{"compound": "Cu2SnGeS6", "space_group": "R3", "method": "rev-vdW-DF2", "atomic volume [Å³/atom]": 19.9}